Computed values

r²SCAN gives RbPbBi (space group P63mc) (+2% biaxial strain in the (11-20) plane) a V/N of 44 A^3/atom.

LDA gives Sc4Y3Te (space group Cmmm, orthorhombic) an average DOS within approximately ±0.2 eV of the Fermi level of 1.757 states/eV per atom.

WC predicts that HgIn2PbI3Cl (space group P-1, triclinic) (ordered P1 structure with 47% unlike-atom pairs) (remark: doubtful: it includes the strain energy of another functional's geometry) has a ΔEf of -0.7 eV/atom.

GGA-PBEsol predicts that NbV4Co (space group F-43m, cubic) has an average DOS within approximately ±0.2 eV of the Fermi level of 1.252 states/eV per atom, a spin polarisation in the vicinity of the Fermi level of 4.96 %, a shear modulus (VRH average) of 59.34 GPa, a Young's modulus (Voigt–Reuss–Hill average) of 160.5 GPa, a single-crystal elastic constant C11 of 254.0 GPa and a single-crystal elastic constant C12 of 144.5 GPa.